DFT results

V2Al3 (P4132) by PBEsol -> volume 14.7 Å³/atom
Na₃CrSiCO₇ (P2₁/m, monoclinic) by PET-OMat-S+D3(BJ) (machine-learned potential) -> volume 11.6 Å³/atom
MgAl₂Te₄ (C2, monoclinic) by MACE-MPA-0+D3(BJ) (machine-learned potential) -> volume 32.1 Å³/atom
Cu₂ZnPbS₄ (Pmn2₁, orthorhombic) by WC -> volume 20.5 Å³/atom